Crystal; Space group; Theory; Remark; S-wave velocity of the polycrystalline material [km s⁻¹]; ΘD (elastic) [K]
CuAg3Zn2Sn2S8; P1, No. 1; PET-OMat-S (machine-learned potential); -; 1.976; 233.1
Sr4Rh2Au2CN; I4/mmm, No. 139; PET-OMat-S (machine-learned potential); -; 2.106; 246.4
CaCu3Si2Ge2O12; C2/m; B3LYP; -; 5.163; 816.7
Pu2RuOsB8; Amm2, No. 38; PET-OMat-S (machine-learned potential); not the ground state; 3.853; 582.7
Nb3W6Ta2Mo; Immm; PET-OMat-S (machine-learned potential); -; 2.286; 298.4
ordered Cs0.75Rb0.25BrF; Amm2, No. 38; PBEsol; -; 1.361; 147.6
TiNb2SiGe5; C2, No. 5; PET-OMat-S (machine-learned potential); -; 3.557; 464.5
Co2Ni3; R-3m, No. 166; PBEsol; -; 3.568; 542.4
Cu2ZnIn2SeS4; Cm, No. 8; MACE-MPA-0 (machine-learned potential); -; 2.232; 264.9
YBi5Sc2O12; P1, No. 1; SevenNet-0 (machine-learned potential); -; 2.090; 277.5
Be2Si2AsP3; C2; MACE-MPA-0+D3(BJ) (machine-learned potential); -; 4.282; 555.8
ordered K0.25Na0.75CuS; C2/m, No. 12; PET-MAD-S 1.6+D3(BJ) (machine-learned potential); -; 2.929; 368.2